gaseous MoCl5(SMe2)⁺, singlet, cation of: pentachloro(dimethyl sulfide)molybdenum
functional: ωB97X-D3(BJ)
remark: a ground state's spin is unsure
largest Cl–Mo–S bond angle: 177 deg

aqueous cleavage of the Si-O bond of Si(OSi(OH)3)2F-OSi(OH)3 (a cluster model of SiO2) by OH⁻, explicit solvation by 3 further H2O, 1 mol dm⁻³ etchant, by an associative mechanism
functional: ωB97M-V/C-PCM//B3LYP-D4
remark: this method missed its lab check
ΔG of the reactant complex vs. separated reactants (25 °C): -57.8 kJ mol⁻¹
Gibbs energy of activation for TS1 measured from the separated reactants (Si-O formation and H transfer, 25 °C): 1.4 kJ mol⁻¹
ΔG of the adduct intermediate with respect to the separate reactants at 25 °C: -47.9 kJ mol⁻¹
Gibbs free energy of TS2 (Si–O bond cleavage) relative to the separated reactants at 25 °C: -16.6 kJ mol⁻¹
Gibbs free energy change from the separated reactants to the product complex at 25 °C: -48.1 kJ mol⁻¹

NH/TiN(111) (1 ML, bulk-continuation N sites), Si atom (in C3H9Si; bonded to 3 C, and to N of the surface) of the adsorbed product of the step N-H* + SiMe3(NMe2) → N-SiMe3* + HNMe2, adsorption density 1.08 nm⁻²
functional: PBEsol ΔSCF on r²SCAN+rVV10 geometries
remark: its lab check passed, but had no case like this; an idealized termination; the product may have lower forms; the hole is probably overscreened in this small cell
Si 2p3/2 binding energy (referenced to the Fermi level, calibrated to one measured line): 100.88 eV

gas-phase dissociation C6F5⁺ → C6F4 (SMILES Fc1c#cc(F)c(F)c1F) + F⁺, parent molecule: pentafluorophenyl radical
functional: ωB97M-V//ωB97X-D3(BJ)
remark: not checked against measurements; a ground state's spin is unsure; spin-contaminated
dissociation energy (T = 0 K): 11.72 eV

amorphous Ga₂O₃, Ga atom (bonded to 4 O; 3.14 Å from the defect) at an O vacancy (charge 0; the missing O was bonded to 3 Ga; nearest metals Ga at 1.5 Å, Ga at 1.7 Å, Ga at 2.0 Å, Ga at 2.8 Å and Ga at 3.1 Å)
functional: HSE06 on r²SCAN geometries
remark: such values missed their lab check; a learned potential made the glass
⁷¹Ga quadrupolar coupling constant C_Q: 22.3 MHz

amorphous indium gallium zinc oxide with an atomic ratio of In:Ga:Zn = 1:2:1, Zn atom (bonded to 4 O at 1.91 to 2.10 Å), defect-free, melt-quenched sample 2
functional: r²SCAN
remark: such values missed their lab check; a learned potential made the glass
⁶⁷Zn quadrupole coupling constant (C_Q): 19.9 MHz
quadrupole asymmetry parameter η: 0.75

D022 TaPd₃ in I4/mmm
functional: PBEsol + Boltzmann transport
remark: the same calculation in r2SCAN missed its lab check
phonon-limited electrical resistivity along a at 373 K: 11.2 μΩ·cm
electron-phonon resistivity at 373 K along [001]: 15.0 μΩ·cm
average electrical resistivity over crystal directions at 373 K, phonon scattering only: 12.3 μΩ·cm

rhombohedral AlF₃, H interstitial
functional: HSE06
zero-phonon energy for hole capture at a centre of charge 0: 6.87 eV
relaxation energy for hole capture in charge state 0: 5.23 eV
peak emission energy E_em for hole capture at charge 0 (if radiative): 1.64 eV
emission linewidth at 300 K for hole capture by the 0 charge state: 1.29 eV

an adlayer of NH on Al-terminated Al3Ta(110), 1.4 nm² cell
functional: RPBE//rev-vdW-DF2
remark: not checked against measurements; lies above a mixture of thinner and denser layers in rev-vdW-DF2
average formation energy per adsorbate with respect to NH₃ and H₂ gases, 6.5 adsorbates/nm²: -0.17 eV

InGaZnO₄ quenched into the amorphous state at 270 K ps⁻¹, 14 O atoms (those within 4 Å of the defect) at an O vacancy holding one H (charge -1; as H on metal; the missing O was bonded to 1 In, 1 Ga and 2 Zn; nearest metals Zn at 1.7 Å, Zn at 1.8 Å, Ga at 1.8 Å, In at 2.6 Å and Zn at 3.3 Å)
functional: r²SCAN
remark: not checked against measurements; a learned potential made the glass; it may ionize in a larger cell; metals trap two of the electrons, and in HSE06 such forms are almost never as stable as charge +1; without the cell's charged background, about 0.2 eV higher per unit of positive charge
mean O 1s ΔBE (initial state, same atoms, defective minus defect-free): -0.09 eV

O in the symmetric tilt Σ3(112)/[1-10] GB of fcc Cu, areal solute density 1/0.63 nm⁻²
functional: RPBE
remark: only its sign in r2SCAN was checked against measurements
Rice-Wang strengthening energy per solute atom (positive = strengthening, negative = embrittling), solute in its most stable site on either fracture surface: -1.31 eV

SiO₂ in P3₁21, alpha-quartz, compressed in the [0001] direction with the remaining stresses relaxed to zero
functional: r²SCAN
remark: past the first instability in r2SCAN
[2-1-10] lateral strain at a longitudinal compressive strain of 14%: 5.3 %
[2-1-10] lateral strain at a longitudinal compressive strain of 16%: 6.7 %
[2-1-10] lateral strain at a longitudinal compressive strain of 18%: 8.2 %
[2-1-10] lateral strain at a longitudinal compressive strain of 19%: 9.0 %
[2-1-10] lateral strain at a longitudinal compressive strain of 20%: 9.8 %
[2-1-10] lateral strain at a longitudinal compressive strain of 22%: 11.2 %

NH₂/NH-terminated amorphous Si₃N₄ (4.3 NH₂/nm², 4.3 NH/nm²), inhibitor layer of imidazole (bound by imidazole → C3H3N2* + H*, opening a bond of the surface), 1.16 nm² surface unit cell
functional: optB88-vdW//r²SCAN+rVV10
remark: r2SCAN+rVV10 missed its lab check on layers' densities and losses; one more molecule would fit; one patch of a glass that a learned potential made; sensitive to the site; the slab has a lower form; this layer may not form
full-layer coverage, until sites run out or further molecules gain over 0.7 eV less than the first: 1.7 molecules per nm²

SiO₂-covered 4H-SiC(11-20), Si dangling bond (backed by three C) (charge -1; 0.6 Å into the 4H-SiC from the interface; nearest its centre are Si at 0.0 Å, C at 1.9 Å and C at 2.0 Å) in a stack
functional: PBEsol on HSE06 geometries
remark: atoms' shifts narrowly missed their lab check; one small model of the interface
defect-induced O 1s BE shift in the initial-state approximation (one atom, 3.3 Å from the defect center): -0.56 eV
defect-induced C 1s BE shift in the initial-state approximation (one atom, 3.4 Å from the defect center): -0.44 eV
defect-induced O 1s BE shift in the initial-state approximation (one atom, 3.4 Å from the defect center): -0.53 eV

ordered Hf₀.₅Zr₀.₅O₂ in P-1, substitutional N impurity at the O site, chemically ordered alloy, 2i lattice site, neighbour shell of 1 Hf, 2 Zr and 1 O with mean radius 2.20 Å, atoms exchanged with the pure elemental phases
functional: HSE06
remark: an unsure finite-size correction; not checked against measurements
E_form at the VBM (q = +5): -1.86 eV

the gas-phase reaction Al(C2H5)2Br → Al(C2H5)2 + Br
functional: rev-vdW-DF2//PBE0-D3(BJ)
remark: not checked against measurements
heat of reaction, ΔH, at 298 K: 425.9 kJ mol⁻¹

initially bare NiAl(110), after adsorbing 17.3 H per nm², reaction H(g) → H(surface), 0.92 nm² cell
functional: r²SCAN+rVV10
remark: this method missed its lab check
integral reaction energy at this coverage, averaged from zero coverage: -2.56 eV

[Zr(C₃H₄O₃)(OH)₂(H₂O)₃]⁰(aq), pentagonal bipyramidal, singlet, ligand bound by 1 alcohol O and 1 carboxyl O; ligand, in any protonation state: L-lactate
functional: ωB97M-V/SMD//B3LYP-D4 with 12 explicit outer waters
total outer-water charge (IAO): -0.05 e

the gas-phase dissociation WHF5⁻ → WF5⁻ + H
functional: ωB97M-V//ωB97X-D3(BJ)
remark: not checked against measurements
dissociation energy (T = 0 K): 2.73 eV

monoclinic (P21/c) Hf0.5Zr0.5O2 with Ge on 3.12% of the cation sites and Ti on 3.12% of the cation sites, stress-free, one quasi-random Hf15Zr15GeTiO64 cell
functional: r²SCAN+rVV10
effective coordination number of titanium: 5.5
mean bond length at Ti sites: 1.995 Å
effective coordination number of oxygen: 3.4
mean bond length at O sites: 2.118 Å

Si substituting for Mo at the coincidence interface of tetragonal MoSi2(110) with β-Si3N4(0001), interface supercell with 3:1 surface cells, twist 29.9°, Si₃N₄ strain components 3.1% and 2.8%, 1 antisite atom per 0.53 nm²
functional: r²SCAN
remark: this method missed its lab check; an idealized interface, with no sites tried inside the Si3N4; the two sides sheared, so it depends on the coverage; the fracture surfaces are metastable
Rice–Wang ΔW_sep per antisite atom (MoSi₂ fracture surface, < 0 embrittling): 0.35 eV
change in work of separation normalised per unit area, antisite on the MoSi₂ fracture surface: 0.11 J/m²

m-HfO₂ (space group P21/c) with uncompensated oxygen vacancies at 1.56% of oxygen sites, Hf₃₂O₆₃ cell, energetically most favorable orientation of this phase when held to the polar phase's (001) plane at 0% equibiaxial strain
functional: PBEsol
remark: not checked against measurements
shortest edge length of the pseudo-cubic unit cell: 5.017 Å
intermediate axis length of the pseudocubic unit cell: 5.227 Å
maximum pseudocubic lattice parameter: 5.248 Å

gas-phase electron-impact dissociative ionization GeHF₃ + e⁻ → F⁺ + GeHF₂ + 2e⁻
functional: PBE0-D3(BJ)//ωB97X-D3(BJ)
remark: not checked against measurements
thermodynamic threshold (T = 0 K): 22.71 eV

rhombohedral Al₄C₃ in R-3m
functional: rev-vdW-DF2
nearest-neighbour Al-Al distance: 2.671 Å
shortest aluminum-carbon distance: 1.924 Å
nearest-neighbour C-C distance: 3.170 Å

reaction SiI3CH3* → SiI2CH3* + I* on Si-terminated ZrSi2(021) (axes c < a < b)
functional: harmonic transition-state theory on r²SCAN+rVV10//rev-vdW-DF2
remark: the same calculation in rev-vdW-DF2 missed its lab check on barriers
log10(k_1/s⁻¹), forward step, T = 200 °C: 10.9
log10(k_1/s⁻¹), forward step, T = 300 °C: 11.2
log10(k_1/s⁻¹), forward step, T = 400 °C: 11.4
log10 k_b (s⁻¹ per site, unit coverages) at 300 °C: -6.2
log10 of the probability of reaction per surface impingement from the gas at 300 °C: -0.3

bare Ta(110), Al atom (bonded to 4 Ta of the surface) of reacted AlCl3 (split into Al (on Ta) and 3 × Cl (on Ta)), coverage 0.81 per nm²
functional: RPBE ΔSCF on r²SCAN+rVV10 geometries
remark: its lab check passed, but had no case like this; its calibration, in a metal, may not carry over; other products may be lower
Al 2p3/2 binding energy (referenced to the Fermi level, calibrated to one measured line): 71.79 eV

an N vacancy near the interface of Si3N4 on the polar faces of GaN, 4.0 Å into the amorphous Si3N4 from interface 2, the N face, (000-1), of GaN against Si3N4, at a site bonded to 3 Si
functional: HISS
remark: one site in one model; the defect moves or rebonds away from this site; the same calculation in HSE06 missed its lab check
thermodynamic charge-state transition energy (+1/-1) from the valence band top of GaN: 3.47 eV

aqueous [SnF6]²⁻, octahedral, singlet
functional: ωB97M-V/SMD//B3LYP-D4 with no outer waters
WBI(Sn–F): 0.46

dimerized Si(100) slab (2×1 reconstruction, one terminal H per dimer atom), band of the N-C stretch of CH2 bonded to C and N (mixed with the N-C stretch of CH3 bonded to N; skeletal bend at Hf bonded to three N and Si; the higher in wavenumber of 2 such; 3 modes per cell) at the reacting site after the step Si-H* + Hf(NEtMe)4 → Si-Hf(NEtMe)3* + HNEtMe, 1.2 nm² supercell
functional: rev-vdW-DF2
remark: not checked against measurements; the product may have lower forms
integrated IR absorption intensity per cell, polarised along the surface normal: 17 km/mol

an isolated pair of neutral Ne and Ti atoms, lowest electronic state found
functional: scalar-relativistic r²SCAN
E(HOMO) at a distance of 0.125 Å: -3.54 eV
E(HOMO) at a distance of 0.15 Å: -3.48 eV
E(HOMO) at a distance of 0.2 Å: -3.19 eV
E(HOMO) at a distance of 0.25 Å: -3.64 eV
E(HOMO) at a distance of 0.3 Å: -4.39 eV
E(HOMO) at a distance of 0.35 Å: -4.56 eV

Rh in Fm-3m, N interstitial
functional: LAK + defect scattering theory
residual resistivity per atomic percent in the dilute limit: 2.15 μΩ cm per at.%

neutral N atom interacting with a neutral Ag atom in vacuum, lowest state found, V(r)/(Z_1Z_2e²/4πε_0r)
functional: scalar-relativistic r²SCAN
remark: not checked against measurements
screening function χ at an internuclear separation of 1 Å: 0.00923
screening function χ at an internuclear separation of 1.1 Å: 0.00616
screening function χ at an internuclear separation of 1.2 Å: 0.00400
screening function χ at an internuclear separation of 1.3 Å: 0.00247
screening function χ at an internuclear separation of 1.4 Å: 0.00140
screening function χ at an internuclear separation of 1.5 Å: 0.000660